Simulation summary

Task: estimate the RPBE//r2SCAN+rVV10 result for the reaction CH3* + H* → CH4(g) (recombinative desorption) at two bonded surface atoms (Ge-CH3 and Ge-H) on hydrogen-passivated silicon (110) surface outside the reaction site (1.25 nm² cell) (remark: not checked against measurements).
Answer: energy change of reaction, final state = separated products 0.35 eV, reaction energy ΔE before by-product desorption, products adsorbed 0.47 eV and desorption energy of the volatile product -0.13 eV

Task: estimate the r2SCAN+rVV10//rev-vdW-DF2 result for the reaction SiF2N(CH3)2* → N(CH3)2* + SiF2* on Si-terminated MnP-type RhSi(011) (axes b < a < c) (remark: not checked against measurements).
Answer: energy of reaction with all species adsorbed separately 0.56 eV

Q: What does RPBE//rev-vdW-DF2 give for the reaction chain-C6* → CCCCC* + C* on Mo(110) (chain-C6: a chain of bare carbon atoms) (remark: not checked against measurements)?
A: The energy of reaction with all species adsorbed separately is 0.03 eV.

Q: What does RPBE//rev-vdW-DF2 give for the reaction SiClN(C(CH3)(NCH(CH3)2))(CH(CH3)2)* → iPr-amd* + SiCl* on Ni/Si-terminated NiSi(111) (iPr-amd: N,N'-diisopropylacetamidinate) (remark: not checked against measurements; the surface itself rearranges)?
A: The energy of reaction with all species adsorbed separately is -0.76 eV.

Q: What does optB88-vdW//rev-vdW-DF2 give for AlH2Cl* → AlH2* + Cl* on Ru(0001) (remark: this method puts whole depositions too far uphill)?
A: The energy of reaction with all species adsorbed separately is 0.33 eV.

Q: What does r2SCAN+rVV10 give for the etch step (*O)2HfF2 + H2O(g) → (*O)HfF2(OH) + *OH (H2O breaking the Hf-O back bond; once the site has reacted with 1 HF; Hf in place of the reacting Si atom; the site also has a dative bond to *OH) on single-silanol-terminated (101) surface of α-cristobalite SiO2 with a hydroxyl density of 4.9 nm⁻² (1.63 nm² cell) (remark: not checked against measurements; other bonds change too)?
A: The E(product) − E(separated reactants) at the best site found is -0.33 eV.

Task: estimate the r2SCAN+rVV10 result for the reaction SiH2Cl* → SiHCl* + H* (decomposition of an adsorbed fragment; the group's H moves to a surface Si atom that is two bonds from its site, and its Si atom bonds to a surface Si atom that is bonded to its site) at two neighbouring rebonded atoms at a step's foot (Si-SiH2Cl and Si-Cl) on otherwise bare Si(001)-2×1 surface with rebonded SB-type steps (4.73 nm² cell) (remark: not checked against measurements; a bare dimer is flat rather than buckled in some state; the steps were kept buckled, though a level form with spins is lower in some methods).
Answer: ΔrE -0.68 eV and reaction energy into the product at the optimal site identified -1.15 eV

Task: estimate the rev-vdW-DF2 result for Ta(NH3)F2* dissociation to Ta(NH3)F* + F* over ε-TaN(10-11) with N termination (remark: this method puts whole depositions too far uphill).
Answer: energy of reaction with all species adsorbed separately -0.18 eV

Q: What does rev-vdW-DF2 give for CCCCC* → CCC* + C2* on Si-terminated CoSi2(111) (remark: not checked against measurements; the surface itself rearranges)?
A: The energy of reaction with all species adsorbed separately is 0.82 eV.

Task: estimate the rev-vdW-DF2//r2SCAN+rVV10 result for the reaction Hf(NMe2)4 → C8H23HfN4* + H* (by C-H scission; Hf(NMe2)4 = tetrakis(dimethylamido)hafnium) on W (110), bare (1.13 nm² cell) (remark: not checked against measurements).
Answer: energy change of reaction from isolated reactants to adsorbed products -4.13 eV

Task: estimate the RPBE//rev-vdW-DF2 result for the reaction Al(N(CH3)2)F* → AlF* + N(CH3)2* on Al-terminated Al3Ta(110) (remark: this method puts whole depositions too far uphill).
Answer: energy of reaction with all species adsorbed separately 0.50 eV

Task: estimate the HSE06-D3(BJ)//r2SCAN+rVV10 result for the reaction Ru(EtCp)2 → C14H17Ru* + H* (by C-H scission, and then H2O leaves to the gas; Ru(EtCp)2 = bis(ethylcyclopentadienyl)ruthenium) at a full inhibitor layer of acetylacetone (enol) (bound by Hacac + OH* → C5H7O2* + H2O; 2.8 per nm²), less one molecule per cell, on w-CoO(0001) with a bridging OH density of 5.7 × 10¹⁴ cm⁻² (Co native oxide model) (1.40 nm² cell) (remark: not checked against measurements).
Answer: energy change of reaction from isolated reactants to adsorbed products 0.31 eV and overall energy change of reaction from isolated reactants to isolated products 1.16 eV